First-principles data

1. 4H-SiC, Al-on-C substitution (Al$_{\mathrm{C}}$), 4H, hexagonal C site, charge state -1: HSE06 (partly with r2SCAN force constants) + T-matrix (remark: not checked against measurements; the defect's scattering is probably a little low; a weak resonance can come from the cell's size; from a small supercell, whose images affect the defect strongly) resonant frequency of phonon–defect scattering 5.9 THz